bare, unpassivated (001) surface of the C54 polymorph of TiSi2, surface Ti atom (bonded to 7 Si, and to Cl and Al of the adsorbate; 0.1 Å above the adsorbate-free surface's top heavy atom) beside reacted AlCl3 (inserted into a surface bond), coverage 0.64 per nm² by PBEsol ΔSCF on r2SCAN+rVV10 geometries (remark: its lab check passed, but had no case like this; the thin slab distorts; the surface is metastable, as it has a lower form; its calibration, in a metal, may not carry over; other products may be lower) → Ti 2p3/2 core-level binding energy relative to EF (calibrated against one experimental peak) 453.93 eV
bare TiN(111), ending in Ti, surface Ti atom (bonded to 3 N; level with the surface's top heavy atom; one of 12 alike) by PBEsol ΔSCF on r2SCAN+rVV10 geometries (remark: its lab check passed, but had no case like this; its calibration, in a metal, may not carry over) → Ti 2p3/2 core-level binding energy relative to EF (calibrated against one experimental peak) 453.94 eV
orthorhombic Hf0.5Zr0.5O2 between TiN(111) electrodes, Ti atom (bonded to 3 N at 2.02 to 2.10 Å and 2 O at 2.12 to 2.27 Å; in the electrode's outer plane that the polarization points away from) in a stack by LAK ΔSCF on r2SCAN geometries (remark: atoms' shifts narrowly missed their lab check; one small model of the interface; the stack's own moments are left out) → Ti 2p3/2 core-level binding energy referenced to EF and calibrated against one experimental peak 454.60 eV, Ti 2p binding energy shift relative to the average peak position in the electrode interior -0.38 eV
m-phase HfO2(010) film between TiN(001) contacts with 3.7 added oxygen atoms per square nanometer, Ti atom (bonded to 5 N at 2.00 to 2.19 Å and 1 F at 2.21 Å; bonded to the added F; in the electrode's outer plane) at F on O's site (2.0 Å into the monoclinic HfO2(010) from the electrode's outer plane) in a stack by PBEsol ΔSCF on r2SCAN geometries (remark: atoms' shifts narrowly missed their lab check; one small model of the interface) → Ti 2p3/2 core-level binding energy referenced to EF and calibrated against one experimental peak 455.69 eV, Ti 2p core-electron binding energy (CEBE) minus its mean inside the electrode without the defect 0.26 eV, initial-state contribution to the Ti 2p core-level shift relative to the mean line position inside the electrode without the defect 0.26 eV, final-state contribution to the Ti 2p core-level shift relative to the mean line inside the electrode without the defect 0.00 eV